DFT results

G0W0@r²SCAN (with r²SCAN's spin-orbit coupling added) predicts that NH$_{4}$InSeS (I2$_{1}$2$_{1}$2$_{1}$, no. 24) has a calculated min. direct gap (G0W0, incl. SOC) of 3.18 eV and a calculated difference between the direct and fundamental band gaps (G0W0+SOC) of 0.00 eV.

G0W0@r²SCAN (with r²SCAN's spin-orbit coupling added) gives LiAl$_{7}$As$_{6}$S$_{2}$ (P$\bar{4}$m2, no. 115) a calculated min. direct gap (G0W0, incl. SOC) of 2.65 eV and a calculated difference between the direct and fundamental band gaps (G0W0+SOC) of 0.00 eV.